Computed values

| compound | symmetry | case | method | result |
|---|---|---|---|---|
| SnGeSi<sub>4</sub> | I-4m2, tetragonal | +1.2% shear deformation between [110] and [001] | PET-OMAD-S (machine-learned potential) | strain energy per atom 0.476 meV/atom; shear stress component 0.557 GPa |
| Li<sub>3</sub>AgCl<sub>4</sub> | R3m, rhombohedral | - | DFT-PBEsol | Debye temperature from elastic wave velocities 185.0 K |